Calculated properties

Within r2SCAN on r2SCAN+rVV10 geometries, a Cl atom (bonded to Al, and to Zr of the surface; one of 2 alike) of intact adsorbed AlCl3 on bare (-111) surface of monoclinic ZrO2 (coverage = 0.75/nm2) (remark: at best metastable, as a reacted form is lower) is found to have a net Bader charge of the chlorine atom in the ground state of -0.78 e, a final-state Bader charge of Cl, including the core-hole charge of 0.00 e and a Bader electrons gained by the adsorbate upon core-hole creation (overestimates the charge transfer) of 0.16.
Within r2SCAN on r2SCAN+rVV10 geometries, a Cl atom (bonded to Cl) of intact adsorbed Cl2 on bare β-Si3N4(0001) (coverage 0.67 per nm²) (remark: the surface is metastable, as it has a lower form; at best metastable, as a reacted form is lower) is found to have a net Bader charge of the chlorine atom in the ground state of -0.16 e.
A Cl atom (in Cl3Ta; bonded to Ta; accepting an H bond from O; one of 2 alike) of the adsorbed product of the step O-H* + O-TaCl4* → (O)2TaCl3* + HCl (earlier: TaCl5 binds at O-H and loses Cl as HCl) on hydroxylated (0001) surface of α-Al2O3 with a bridging OH density of 15.3 nm⁻² (coverage = 0.73/nm2) was studied in r2SCAN on r2SCAN+rVV10 geometries (remark: the product may have lower forms), where its net Bader charge of the chlorine atom in the ground state equals -0.64 e, its final-state Bader charge of Cl, including the core-hole charge equals 0.06 e and its Bader electrons gained by the adsorbate upon core-hole creation (overestimates the charge transfer) equals 0.25.
A Cl atom (in ClHOSb; bonded to Sb) of the adsorbed product of the step O-SbCl2* + H2O → O-SbCl(OH)* + HCl (earlier: SbCl3 binds at O-H and loses Cl as HCl) on α-cristobalite SiO2(101) with 4.9 single silanols per nm² (coverage 0.61 per nm²) was studied in r2SCAN on r2SCAN+rVV10 geometries (remark: the product may have lower forms), where its net Bader charge of the chlorine atom in the ground state equals -0.57 e.
A Cl atom (bonded to Mo; one of 2 alike) of intact adsorbed MoOCl4 on bare anatase TiO2(101) (coverage 0.86 per nm²) was studied in r2SCAN on r2SCAN+rVV10 geometries (remark: partly dissociated, with a bond stretched by over 18%; at best metastable, as a reacted form is lower), where its net Bader charge of the chlorine atom in the ground state equals -0.41 e and its peak-to-peak variation of the initial-state chlorine 2p3/2 shift among like atoms equals 0.28 eV.
Within r2SCAN on r2SCAN+rVV10 geometries, a Cl atom (bonded to Ge, and to Ti of the surface; one of 4 alike) of intact adsorbed GeCl4 on clean TiN(100) slab (coverage = 0.86/nm2) (remark: partly dissociated, with a bond stretched by over 18%) is found to have a net Bader charge of the chlorine atom in the ground state of -0.65 e, a final-state Bader charge of Cl, including the core-hole charge of -0.03 e and a Bader electrons gained by the adsorbate upon core-hole creation (overestimates the charge transfer) of 0.51.
A Cl atom (bonded to B; accepting an H bond from O; one of 2 alike) of intact adsorbed BCl3 on hydroxylated monoclinic HfO2(001), with 7.6 bridging OH per nm² (coverage 0.95 per nm²) was studied in r2SCAN on r2SCAN+rVV10 geometries, where its net Bader charge of the chlorine atom in the ground state equals -0.71 e, its final-state Bader charge of Cl, including the core-hole charge equals 0.03 e and its Bader electrons gained by the adsorbate upon core-hole creation (overestimates the charge transfer) equals 0.16.
Within r2SCAN on r2SCAN+rVV10 geometries, a Cl atom (bonded to Ta of the surface) of reacted InCl3 (split into Cl2In (on Ta) and Cl (on Ta)) on distorted cubic TaN(100) without adsorbates (coverage = 0.65/nm2) (remark: the thin slab distorts; the surface is metastable, as it has a lower form; other products may be lower) is found to have a net Bader charge of the chlorine atom in the ground state of -0.65 e, a final-state Bader charge of Cl, including the core-hole charge of 0.00 e and a Bader electrons gained by the adsorbate upon core-hole creation (overestimates the charge transfer) of 0.51.